Computed values

Calculations on gaseous [Lu(OH)3]2 with PBE0-D3(BJ) yield a shortest Lu-O distance, centre to ligand of 1.986 Å, a longest Lu–O distance from central atom to ligand of 2.191 Å, an intrinsic atomic orbital partial charge on the central lutetium of 1.34 e, an atoms-in-molecules (AIM) charge of the central Lu atom of 2.24 e and a distance between the two central atoms of 3.432 Å.